First-principles data

gas-phase protolysis Ni(CH2CHCH2)Cp + HCl → NiCpCl + CH3CHCH2 | PW6B95-D3(BJ)//ωB97X-D3(BJ) (remark: the same calculation in ωB97M-V missed its lab check on activation energies; a lower saddle may exist) | enthalpic barrier at 298 K from infinitely separated reactants along the singlet reaction path: 78.5 kJ/mol
the gas-phase reaction TiI4 + H2 → TiHI3 + HI | PBE0-D3(BJ) (remark: not checked against measurements; the saddle lies below the separated products) | single-step enthalpy barrier at 298 K from separated reactants: 155.8 kJ/mol | single-step activation entropy from isolated reactants at T = 298 K, p = 1 bar: -97 J/(mol K)
gas-phase reaction cyclo[CH2CH2CH2CH2CHCH] → chd + H2, chd: 1,3-cyclohexadiene | optB88-vdW//PBE0-D3(BJ) (remark: the same calculation in ωB97M-V missed its lab check on main-group barriers) | activation enthalpy of an individual reaction step at 298 K: 218.7 kJ/mol
gas-phase reaction MgCp2 + H2O → MgCp(OH) + CpH | CCSD(T)//PBE0-D3(BJ) (remark: not checked against measurements; the saddle lies below the separated products; the barrier from the reactants' complex may be much higher) | single-step enthalpy barrier at 298 K from separated reactants: 27.4 kJ/mol
gas-phase reaction CH3CH2SH + cyclo[OSiH2OSiH2OSiH2] → CH3CH2SSiH2OSiH2OSiH2OH, second reactant: a molecular model of a siloxane ring of three Si; surface modeled: silica | r²SCAN-D4//ωB97X-D3(BJ) (remark: not checked against measurements) | enthalpic barrier at 298 K from infinitely separated reactants along the singlet reaction path: 117.0 kJ/mol
gas-phase reaction Ru(C2H5)Cp(CO) + Si(OOH)(OSiH3)3 → RuH(OOSi(OSiH3)3)(C2H5)Cp(CO), second reactant: a molecular model of a hydroperoxide; surface modeled: silica | PW6B95-D3(BJ)//ωB97X-D3(BJ) (remark: not checked against measurements) | enthalpic barrier at 298 K from infinitely separated reactants along the singlet reaction path: 54.0 kJ/mol
protolytic elimination of HCl from InCl₃ + HCOOH to form In(HCOO)Cl₂ in the gas phase | PBE0-D3(BJ)//ωB97X-D3(BJ) (remark: the same calculation in ωB97M-V missed its lab check on activation energies; the saddle lies below the separated products) | enthalpic barrier at 298 K from infinitely separated reactants along the singlet reaction path: -4.7 kJ/mol
gas-phase reaction MoHBr4 → MoBr3 + HBr | PBE0-D3(BJ) (remark: not checked against measurements; the products need a change of spin) | single-step barrier height in enthalpy at 298 K: 106.0 kJ/mol | ΔS^‡ for one step at 298 K, 1 bar: 19 J/(mol K)
gas-phase reaction Si(CH3)3(OCH3) + Si(O)(OSiH3)3 → Si(CH2)(CH3)2(OCH3) + Si(OH)(OSiH3)3, second reactant: a molecular model of a non-bridging oxygen, which is an Si-O radical; surface modeled: silica | PBE0-D3(BJ)//ωB97X-D3(BJ) (remark: not checked against measurements) | H(TS) − H(separated reactants) at 298 K on the doublet (S = 1/2) surface: -34.8 kJ/mol
gas-phase reaction Si(CH3)3(N(C(CH3)(NCH3))(CH3)) → CH3NC(CH3)NCH2 + SiH(CH3)3 | RPBE//PBE0-D3(BJ) (remark: the same calculation in ωB97M-V missed its lab check on main-group barriers) | activation enthalpy of an individual reaction step at 298 K: 277.2 kJ/mol
gas-phase reaction MoO2Br2 + SiH(OSiH3)3 → Mo(OSi(OSiH3)3)(OH)Br2, second reactant: a molecular model of a hydride; surface modeled: silica | r²SCAN-D4//ωB97X-D3(BJ) (remark: not checked against measurements) | enthalpic barrier at 298 K from infinitely separated reactants along the singlet reaction path: 152.8 kJ/mol
gas-phase reaction AsH2(vinyl) → AsH + C2H4 | PBE0-D3(BJ) (remark: not checked against measurements; the products need a change of spin) | single-step barrier height in enthalpy at 298 K: 160.8 kJ/mol | ΔS^‡ for one step at 298 K, 1 bar: 2 J/(mol K)